First-principles data

Formula; Symmetry; Theory; Shear elastic modulus [GPa]; Young's modulus [GPa]
tetragonal YOF; -; r²SCAN; 57; 150
orthorhombic Au3Mg2Ba; Cmcm; r²SCAN; 18; 48
orthorhombic GaKSb4; Pnma; r2SCAN+rVV10; 19; 45
tetragonal Ru5TaHf4; P4/mmm; r²SCAN; 99; 257
Gd(CN2)Cl; P21/m; r²SCAN; 41; 106
orthorhombic PtLa4Se3; Cmmm; r2SCAN+rVV10; 32; 84
La3Ni4Si4; Immm; r²SCAN; 42; 113
Y2Co2Ga; Immm; r²SCAN; 37; 98